α-Al2O3(0001) (hydroxylated, bridging OH: 15.3 nm⁻²), band of the rock of CH3 bonded to C (mixed with the twist of CH2 bonded to C and Zn; the higher in wavenumber of 2 such; one mode per cell) at the reacting site after the step O-SiMe3* + ZnEt2 → O-ZnEt* + SiMe3Et (earlier: SiMe3(NMe2) binds at O-H and loses NMe2 as HNMe2), 1.4 nm² cell
functional: r2SCAN+rVV10
remark: not checked against measurements; the product may have lower forms
infrared intensity per cell for polarization perpendicular to the surface: 0.0 km/mol

α-cristobalite SiO2(101) surface with 4.9 single silanol groups per nm², band of the Si-O stretch of OH bonded to Si (the lower in wavenumber of 2 such; one mode per cell) at the reacting site after the step O-SiMe3* + ZrCp(NMe2)3 → O-Zr(C5H5)(NMe2)2* + SiMe3(NMe2) (earlier: SiMe3(NMe2) binds at O-H and loses NMe2 as HNMe2), 1.6 nm² cell
functional: r2SCAN+rVV10
remark: not checked against measurements; the product may have lower forms
infrared intensity per cell for polarization perpendicular to the surface: 30 km/mol

a-InGaZnO4 (6.9 OH/nm²), band of the O-H stretch of hydrogen-bonded OH bonded to Ga and In (one mode per cell) at the reacting site before the step O-GaMe2* + H2O → O-GaMe(OH)* + CH4 (earlier: GaMe3 binds at O-H and loses Me as CH4), 1.2 nm² cell
functional: PBEsol
remark: not checked against measurements; one small patch, and a learned potential made the glass; noisy force constants
infrared intensity per cell for polarization perpendicular to the surface: 5.9 km/mol

a-HfO2 (6.7 OH/nm²), band of the Hf-O stretch of OH bonded to Hf (mixed with the bend of OH bonded to Hf; 2 modes per cell) at the reacting site before the step O-H* + MoO2Cl2 → O-MoO2Cl* + HCl, 1.2 nm² cell
functional: rev-vdW-DF2
remark: not checked against measurements; one small patch, and a learned potential made the glass
infrared intensity per cell for polarization perpendicular to the surface: 49 km/mol

bare Mo(110), band of the antisymmetric Mo-O stretch of O bonded to three Mo (the lower in wavenumber of 2 such; one mode per cell) at the reacting site after the step OH* → O* + H* (earlier: OH is adsorbed alone), 1.1 nm² cell
functional: rev-vdW-DF2
remark: not checked against measurements; the product may have lower forms
infrared intensity per cell for polarization perpendicular to the surface: 0.1 km/mol

β-Si3N4(0001) covered with NH2 (6.0 nm⁻²) and NH (6.0 nm⁻²), band of the symmetric Si-C stretch of CH3 bonded to Si (mixed with the symmetric Si-N stretch of NH bonded to two Si; 2 modes per cell) at the reacting site after the step N-H* + SiMe3(NMe2) → N-SiMe2(NMe2)* + CH4, 1.5 nm² cell
functional: r2SCAN+rVV10
remark: not checked against measurements; the product may have lower forms
infrared intensity per cell for polarization perpendicular to the surface: 2.7 km/mol

uncovered (0001) face of ruthenium, band of the Al-O stretch of O bonded to Al, C and Ru (one mode per cell) at the reacting site after the step AlMe2(OiPr) → AlMe(OiPr)* + Me*, 1.0 nm² cell
functional: rev-vdW-DF2
remark: not checked against measurements; the product may have lower forms
infrared intensity per cell for polarization perpendicular to the surface: 1.7 km/mol

hydroxylated hexagonal La2O3(0001), with 10.0 OH per nm², band of the symmetric Hf-O stretch of O bonded to Hf and three La (mixed with the La-O stretch of O bonded to Hf and three La; one mode per cell) at the reacting site after the step O-H* + O-HfCl3* → (O)2HfCl2* + HCl (earlier: HfCl4 binds at O-H and loses Cl as HCl), 1.2 nm² cell
functional: PBEsol
remark: not checked against measurements; one of several forms of this termination; the product may have lower forms; rough, from few k-points
infrared intensity per cell, sum of the two in-plane polarizations: 220 km/mol

otherwise H-terminated Si(111), band of the umbrella of GeH3 bonded to Si (one mode per cell) at the reacting site after the step GeH4(g) → GeH3* + H* (at two neighbouring top atoms (bare Si and bare Si)), 1.2 nm² cell
functional: r2SCAN+rVV10
remark: not checked against measurements; the product may have lower forms
infrared intensity per cell for polarization perpendicular to the surface: 85 km/mol

uncovered (111) face of rhodium, band of the Rh-N stretch of NH2 bonded to N and Rh (mixed with the skeletal bend at NH bonded to N and two Rh; one mode per cell) at the reacting site after the step N2H4 → NHNH2* + H* (N2H4 dissociates at a bond to H), 1.0 nm² cell
functional: PBEsol
remark: not checked against measurements; the product may have lower forms
infrared intensity per cell for polarization perpendicular to the surface: 0.4 km/mol